Calculated properties

[r²SCAN molecular dynamics] clean α-quartz SiO2(0001) closed with siloxane bridges, one impact of a neutral 25 eV Ne atom, incident along the normal, aimed at a point 0.1 Å from the highest Si atom, on a line that passes 1.57 Å from O at the top and 1.51 Å from O 0.1 Å below the top, slab at 0 K (remark: one trajectory, not a mean): greatest depth of the Ne (below the host's highest atom, negative above it) = -0.40 Å, closest approach of the projectile to any O atom = 1.67 Å, closest approach of the projectile to any Si atom = 1.18 Å, greatest recoil energy of any of the slab's Si atoms = 6.45 eV, greatest recoil energy of any of the slab's O atoms = 5.94 eV